Simulation summary

We ran r2SCAN+rVV10 on initially bare monoclinic HfO2(-111), after replacing 5.3 O per nm² by 2 F each (1.31 nm² cell) and found that its ΔV_vac relative to the unmodified surface, referenced to the bulk-like potential in the slab interior is 1.58 eV.
When Ga-doped layered hexagonal Al0.75Sc0.25N (8.33% of cation sites, layers held flat) (on a wurtzite-phase (0001) template at +3% epitaxial strain, single quasirandom Al32Sc12Ga4N48 supercell) is calculated with DFT (PBEsol) (remark: not checked against measurements), the a lattice parameter is 3.326 angstrom and the c-axis lattice constant is 4.363 angstrom.
We ran r2SCAN + T-matrix and Boltzmann transport on an As substitutional on Mg (AsMg) in periclase (magnesium monoxide) (defect charge +1, concentration 1e20 cm⁻³, carrier-phonon scattering not included) (remark: this method missed its lab check on dopants that give free carriers) and found that its average inverse relaxation time for phonon-defect scattering at 2 THz (mass term only) is 0.50 ns⁻¹, its average inverse relaxation time for phonon-defect scattering at 3 THz (mass term only) is 4.0 ns⁻¹, its average inverse relaxation time for phonon-defect scattering at 4 THz (mass term only) is 28 ns⁻¹, its average inverse relaxation time for phonon-defect scattering at 6 THz (mass term only) is 160 ns⁻¹, its average inverse relaxation time for phonon-defect scattering at 8 THz (mass term only) is 35 ns⁻¹ and its average inverse relaxation time for phonon-defect scattering at 12 THz (mass term only) is 19 ns⁻¹.
When N2 adsorbed on Co(0001) is calculated with detailed balance with unit sticking on r2SCAN+rVV10//rev-vdW-DF2 (remark: the same calculation in rev-vdW-DF2 missed its lab check on binding energies), the log10 k_des(200 °C) in s⁻¹ is 9.5, the log10 k_des(300 °C) in s⁻¹ is 10.5 and the log10 k_des(400 °C) in s⁻¹ is 11.1.
When a vacancy of N in beta-Si3N4 [P63/m] (on the N site with 3 Si neighbours at a mean 1.73 Å, net spin 0 μB at charge +3 and 1 μB at charge +2) is calculated with DD-r2SCAN (remark: one charge is never the lowest (negative U)), the ΔQ (+3/+2) is 3.68 amu^½ Å and the peak atomic displacement for the +3/+2 charge-state pair is 0.39 angstrom.
We ran r2SCAN meta-GGA on interstitial H in amorphous In-Sn-Zn oxide (In:Sn:Zn = 3:1:2) (charge -1, with H bonded to Zn at 1.72 Å, In at 2.01 Å, and 2.54 Å from the nearest O) (remark: a learned potential made the glass; this method's wavenumbers just missed their lab check) and found that its highest harmonic vibrational frequency of H is 1404 cm-1 and its QTAIM charge of H is -0.47 e.
We ran PBE0-D3(BJ) on the gas-phase reaction W(OMe)5 → WH(OMe)4 + HCHO and found that its magnitude of the imaginary vibrational frequency at the first-order saddle point is 867 cm-1, its breaking C-H bond length in the transition state is 1.759 angstrom, its breaking W-O bond length in the transition state is 2.008 angstrom and its W-H distance of the forming bond at the TS is 1.812 angstrom.
When an O vacancy (charge +1; the missing O was bonded to 3 Ga; nearest metals Ga at 1.9 Å, Ga at 2.1 Å, Ga at 2.4 Å, Ga at 2.4 Å and Ga at 3.2 Å) in amorphous gallium-zinc oxide (5:1 Ga:Zn) is calculated with HSE06 hybrid DFT (remark: not checked against measurements; a learned potential made the glass), the energy above the average of the two neighbouring charge states (positive values indicate a form that is never stable) is 1.40 eV.